HISS run on wurtzite GaN (P63mc), B on Ga's site next to a vacancy of Ga, net spin 1 μB at charge -2 and 0 μB at charge -3 (remark: such barriers missed their lab check, and real ones can be far lower) finished: ΔEb for electron capture, q = -2 (classical, from potential energy curves along the configuration coordinate) = 0.07 eV, non-radiative electron-capture barrier by Marcus theory, starting from charge state -2 = 0.08 eV, Marcus barrier for valence-band hole capture by the -3 charge state = 1.13 eV
HSE06 on r²SCAN geometries run on amorphous ternary oxide containing indium and gallium in a mole ratio of 3 to 1, O atom (bonded to 3 In and 1 Ga; to 2 In and 1 Ga without the defect; 3.21 Å from the defect) at an O vacancy holding one H (charge -1; as H on metal; the missing O was bonded to 2 In and 1 Ga; nearest metals In at 2.0 Å, In at 2.0 Å, In at 3.4 Å, In at 3.4 Å and In at 3.5 Å) (remark: such values missed their lab check; a learned potential made the glass; metals trap two of the electrons, and in HSE06 such forms are almost never as stable as charge +1) finished: nuclear quadrupole coupling constant C_Q of ¹⁷O = -2.68 MHz
BEEF-vdW on rescaled rev-vdW-DF2 geometries run on B substituting for one Si atom in the top layer of the Co/Si-terminated CoSi2(110) surface (remark: the same calculation in rev-vdW-DF2 missed its lab check on pure metals) finished: substitutional impurity formation energy (μ_B set by gaseous BH3 minus 3/2 H2, μ_Si by bulk solid Si) = 0.24 eV, energy of segregation from the corresponding site 3.8 Å deep to this site (negative if favorable) = -0.18 eV
ωB97M-V//ωB97X-D3(BJ) run on the gas-phase ion-pair formation e⁻ + Sn(CH2tBu)Cl3 → SnCl3⁻ + CH2tBu⁺ (rearranged) + e⁻ (remark: not checked against measurements) finished: thermochemical threshold Eth(0 K) = 5.19 eV
rev-vdW-DF2//r²SCAN+rVV10 run on 4H-SiC(0001), with one H on each top Si atom, after adsorbing 3.1 HCl per nm², removal of one surface atom as SiH2Cl(g), surface area of 0.98 nm² per cell (remark: not checked against measurements; a rebuilt layer, which a real surface needn't reach; an upper bound; on the hexagonally stacked one of this polytype's two terraces) finished: minimum removal energy over the sites sampled, any ligands coming from the surface = 2.93 eV
HSE06 on r²SCAN geometries run on amorphous InGaZnO4 of low density (4.75 g/cm³), O atom (bonded to 1 In and 2 Ga; 3.64 Å from the defect) at interstitial H (charge +1; as a hydroxyl; nearest metals Ga at 2.5 Å, Ga at 2.5 Å, Zn at 2.6 Å, In at 2.9 Å and In at 3.2 Å) (remark: such values missed their lab check; a learned potential made the glass; the structure isn't a minimum in HSE06) finished: nuclear quadrupole coupling constant C_Q of ¹⁷O = 5.03 MHz
RPBE ΔSCF on r²SCAN+rVV10 geometries run on clean RuAl(110) surface, surface Ru atom (bonded to 6 Al and 4 Ru, and to Cl of the adsorbate; level with the adsorbate-free surface's top heavy atom; one of 2 alike) beside reacted NbCl5 (split into Cl3Nb (on Al and Ru) and 2 × Cl (on Al and Ru)), adsorbate coverage of 1.00 per nm² (remark: its lab check passed, but had no case like this; other products may be lower) finished: EB(Ru 3d5/2) − EB(substrate Ru 3d5/2) = -0.01 eV
B3LYP-D4/C-PCM run on the second intermediate in the aqueous cleavage of the Si-N bond of SiH(NH2)2-NHSiH3 (a cluster model of hydrogen-rich nitride or polysilazane) by water (helped by H3PO4), 3 further explicit waters, etchant at 1 mol/L, associative path; at this point: adduct finished: distance between the central Si and the leaving N = 1.723 Å, Si-O bond length (entering group) = 1.672 Å, angle θ between the newly formed bond and the bond to the leaving group (LG) = 122 deg
PBE0-D3(BJ)//ωB97X-D3(BJ) run on electron-induced cleavage of a free Ru(CO)(PF3) molecule into neutral Ru(CO), the PF3⁺ fragment ion and 2 outgoing electrons (remark: not checked against measurements; a ground state's spin is unsure) finished: thermochemical threshold Eth(0 K) = 12.86 eV
transition-state theory on rev-vdW-DF2//r²SCAN+rVV10 run on bare Cu(111) surface, reaction [C2H3O2]* + Hf(MeCp)2Me(OMe) → Me* + [C2H3O2]Hf(MeCp)2(OMe)* (Hf(MeCp)2Me(OMe) = methoxo(methyl)bis(methylcyclopentadienyl)hafnium) at a full inhibitor layer of acetic acid (bound by AcOH → C2H3O2* + ½ H2; 6.7 per nm²), 10 Pa gas pressure, 1.48 nm² cell (remark: not checked against measurements; a higher saddle may lie on the way; a product has no bond to the surface, and might desorb; an unconfirmed saddle; with estimated vibrations) finished: base-10 logarithm of the reverse rate coefficient in s⁻¹ at 250 °C = -17.2
DFT-HSE06 run on alpha-quartz SiO2 (P3221), C on O's site, charge -1, spin 1/2, about C1 symmetry, nucleus: Si with 3 O at 1.65 to 1.66 Å and 1 C at 1.74 Å, 1.74 Å from the atom with the most spin (remark: the isotropic part lacks core polarization) finished: ²⁹Si principal hyperfine coupling constant (smallest in magnitude) = 38.1 MHz, ²⁹Si principal hyperfine coupling constant (intermediate in magnitude) = 48.5 MHz, largest-magnitude principal value of the ²⁹Si hyperfine tensor = 50.4 MHz
harmonic transition-state theory on RPBE//rev-vdW-DF2 run on the reaction ScBr3* + AlCl2* → AlBrCl2* + ScBr2* on Al/Sc-terminated Al3Sc(111) (remark: the barrier may be too low, as DFT didn't follow the whole path) finished: log10 k_fwd (s⁻¹ per site, unit coverages) at 200 °C = 3.9, log10 k_fwd (s⁻¹ per site, unit coverages) at 300 °C = 5.4, log10 k_fwd (s⁻¹ per site, unit coverages) at 400 °C = 6.4, log10 of the site-normalized backward rate constant in s⁻¹ at unit coverages, 300 °C = 13.0
DFT-PBEsol run on Li2AuSn2 (I41/amd), r2SCAN structure finished: mean Fermi velocity vF = 8.18 ×10⁵ m/s
harmonic transition-state theory on RPBE//rev-vdW-DF2 run on dissociation of adsorbed HBr into Br* and H* on Mo(110) at a Br precoverage of 3.6 nm⁻², in-plane cell area 1.12 nm² (remark: the saddle is mainly another motion than the bond's breaking; the reactant is unbound in this method, so this means little) finished: log₁₀ of the forward rate constant kf (s⁻¹) at 200 °C = 12.6, log₁₀ of the forward rate constant kf (s⁻¹) at 300 °C = 12.6, log₁₀ of the forward rate constant kf (s⁻¹) at 400 °C = 12.7
RPA@PBEsol//r²SCAN+rVV10 run on SiCl4 adsorbed on amorphous Al2O3 with 7.2 F per nm², 0.90 intact molecules per nm² (remark: not checked against measurements; one small patch, and a learned potential made the glass; the surface is metastable, as it has a lower form) finished: energy of adsorption, negative when adsorption is favorable = -0.41 eV
detailed balance with unit sticking on rev-vdW-DF2 run on adsorbed CH2CHCCH on Ir(211) (remark: this method missed its lab check on binding energies) finished: log10 k_des(200 °C) in s⁻¹ = -25.1, log10 k_des(300 °C) in s⁻¹ = -17.3, log10 k_des(400 °C) in s⁻¹ = -11.8
r²SCAN ΔSCF on r²SCAN+rVV10 geometries run on hydroxyl-covered monoclinic HfO2(-111) with OH densities of 2.3 nm⁻² (terminal) and 2.3 nm⁻² (bridging), O atom (bonded to C and Si, and to Hf of the surface) of intact adsorbed SiMe3(OMe), adsorbate coverage of 0.76 per nm² (remark: its lab check passed, but had no case like this; at best metastable, as a reacted form is lower) finished: O 1s XPS binding energy referred to the vacuum level of the surface before adsorption and calibrated to a single measured peak = 538.13 eV, EB(O 1s) − EB(substrate O 1s) = 2.93 eV, O 1s core-level shift excluding final-state screening, relative to the same line of the substrate = 1.82 eV, O 1s final-state shift vs. the substrate line = 1.11 eV
r²SCAN molecular dynamics run on bare Re(0001) surface, recoil ejection of Re from the surface, kick along the outward normal to the Re atom, which has 9 Re-Re bonds to the surface and is outermost, 0.79 nm² cell at 0 K (remark: not checked against measurements) finished: estimated outward kinetic energy Ek retained by the rhenium atom after ejection by a recoil of 11.34 eV = 0.51 eV, estimated outward kinetic energy Ek retained by the rhenium atom after ejection by a recoil of 14.88 eV = 4.08 eV
r²SCAN+rVV10 run on amorphous Si2N2O with 1.7 NH2, 3.4 OH and 3.4 NH per nm², C atom (in C5HF6O2, which has no bond to the surface; bonded to O and 2 C; one of 2 alike) of reacted hexafluoroacetylacetone (enol) (split into C5HF6O2 (with no bond to the surface) and H (on N)), adsorbate coverage of 0.85 per nm² (remark: one small patch, and a learned potential made the glass; the surface is metastable, as it has a lower form; other products may be lower) finished: bond distance R(C–O) = 1.26 Å, smallest bond length d(C–C) = 1.39 Å, length of the longest carbon–carbon bond = 1.54 Å, height h above the top non-H atom of the adsorbate-free slab = 1.2 Å
PBE0-D3(BJ) run on the gas-phase reaction AlH2Br → AlH + HBr finished: transition-state imaginary frequency, given as a positive number = 463 cm^-1, transition-state Al–H bond length for the bond being broken = 1.765 Å, transition-state Al–Br bond length for the bond being broken = 2.819 Å, dTS(Br-H), forming bond = 1.681 Å
r²SCAN ΔSCF run on amorphous ternary oxide containing indium and gallium in a mole ratio of 1 to 2, In atom (neighbours O at 2.06, 2.06, 2.08 and 2.10 Å; nearest metal Ga at 3.09 Å; 3.54 Å from the defect) at an O vacancy (charge +2; the missing O was bonded to 4 In; nearest metals In at 2.0 Å, In at 2.2 Å, In at 2.5 Å, Ga at 3.2 Å and In at 3.5 Å) (remark: not checked against measurements; a learned potential made the glass; includes a lasting rearrangement of the glass; without the cell's charged background, about 0.2 eV higher per unit of positive charge) finished: XPS chemical shift ΔEb of the In 3d level relative to its mean in the defect-free film = 0.49 eV
PBEsol ΔSCF on HSE06 geometries run on amorphous Al2O3 on amorphous In3GaZn2O8, Zn atom (bonded to 4 O at 1.92 to 2.07 Å; 0.8 Å into the amorphous In3GaZn2O8 from the interface) in a stack (remark: atoms' shifts narrowly missed their lab check; one small model of the interface) finished: Zn 2p chemical shift from the average binding energy in the bulk-like region of the amorphous In3GaZn2O8 = 0.33 eV, initial-state component of the zinc 2p chemical shift from the mean peak position inside the amorphous In3GaZn2O8 = 0.04 eV, final-state contribution to the Zn 2p core-level shift relative to the mean line inside the amorphous In3GaZn2O8 = 0.29 eV
B2GP-PLYP-D3(BJ)//ωB97X-D3(BJ) run on gaseous ZrCl, name: zirconium monochloride (remark: not checked against measurements; spin-contaminated) finished: anion vertical electron detachment energy (VEDE) = 1.11 eV
DFT-r2SCAN run on non-crystalline In2O3, O atom (bonded to 4 In; 3.31 Å from the defect) at interstitial H (charge +1; as a hydroxyl; nearest metals In at 2.5 Å, In at 2.5 Å, In at 2.6 Å, In at 2.7 Å and In at 2.8 Å) (remark: not checked against measurements; a learned potential made the glass; without the cell's charged background, about 0.2 eV higher per unit of positive charge; with the core hole its sign may differ) finished: initial-state O 1s core-level binding energy shift relative to the O average in the defect-free film = 0.22 eV, change in the atom's initial-state O 1s binding energy on introducing the defect = 0.15 eV
DD-RSH-CAM run on zinc-blende GaAs (F-43m), Na on Ga's site (remark: may be too deep) finished: zero-phonon line for electron capture in charge state -1 = 0.80 eV, relaxation energy for electron capture in charge state -1 = 0.21 eV, ⟨ħω⟩ (e⁻ capture, initial q = -1) = 19 meV, classical barrier for electron capture by multiphonon emission at a center of charge -1 = 0.40 eV, PL peak position for radiative electron capture by the -1 charge state = 0.59 eV, luminescence band width at 300 K for capture of an electron by the defect with charge -1 = 0.25 eV
r²SCAN+rVV10 run on wurtzite-structure Al0.67Sc0.33N with 4.17% of its cation sites occupied by B, unstressed, disorder represented by a single Al30Sc16B2N48 quasirandom cell finished: effective coordination number around N = 3.4, mean bond length around N = 1.894 Å
r²SCAN+rVV10//rev-vdW-DF2 run on SiBrCl2(ads) → SiBrCl(ads) + Cl(ads) on hexagonal MoSi2(10-11) (Si termination) (remark: not checked against measurements) finished: ΔEr (each adsorbed species calculated separately) = -1.00 eV
rev-vdW-DF2 run on F_ad on NiSi2(111) (Si termination), F coverage 2.0 atoms/nm², lowest-energy site finished: h_F above the clean-surface top atomic plane = 1.67 Å, shortest F–Si distance = 1.63 Å, net Bader charge of F = -0.84 e
scalar-relativistic CCSD(T) run on two-atom system of uncharged Nb and Cd in free space, lowest-energy electronic solution found, vs. two non-interacting atoms (remark: not checked against measurements) finished: interatomic potential at 1 Å = 217.0 eV, interatomic potential at 1.1 Å = 140.4 eV, interatomic potential at 1.2 Å = 93.09 eV, interatomic potential at 1.3 Å = 62.58 eV, interatomic potential at 1.4 Å = 42.39 eV, interatomic potential at 1.5 Å = 28.85 eV
ωB97M-V/SMD//B3LYP-D4 with no outer waters run on aqueous species RuF2(OH)4²⁻, six-coordinate octahedral, total spin 1 finished: Ru IAO atomic charge = 1.73 e, average F ligand charge (IAO) = -0.72 e, mean IAO charge of the hydroxo ligands = -0.57 e, max q_IAO(H) = 0.381 e, Ru spin population = 1.67
rev-vdW-DF2 run on reaction TiH(N(CH3)2)2Cl* → Ti(N(CH3)2)2Cl* + H* on Al-terminated γ-TiAl(110) (remark: this method puts whole depositions too far uphill) finished: ΔEr (each adsorbed species calculated separately) = -0.09 eV
transition-state theory on r²SCAN+rVV10 run on otherwise chlorine-terminated Si(001) 2x1 surface, reaction SiHCl3(g) → SiHCl2* + Cl* (dissociative adsorption) at the two atoms of one dimer (bare Si and bare Si), A = 2.36 nm² per surface cell (remark: this method missed its lab check on barriers) finished: log₁₀ of the first-order rate constant for reaction from the adsorbed state, in s⁻¹, at 800 °C = 10.7, log₁₀ of the first-order rate constant for reaction from the adsorbed state, in s⁻¹, at 1000 °C = 10.9